First-principles data

When Mn4IrPt3Sn4 in P-43m, No. 215 is calculated with optB88-vdW (remark: doubtful: it includes the strain energy of another functional's geometry), the energy of mixing ΔE_mix (reference states: MnPtSn and MnIrSn, both in space group F-43m) is 1.392 meV per atom.